First-principles data

[r2SCAN on r2SCAN+rVV10 geometries] bare anatase TiO2(101), surface Ti atom (bonded to 5 O, and to N of the adsorbate; 0.6 Å below the adsorbate-free surface's top heavy atom) beside intact adsorbed SiMe3(NMe2), coverage 0.86 per nm²: ground-state QTAIM charge of Ti = 2.29 e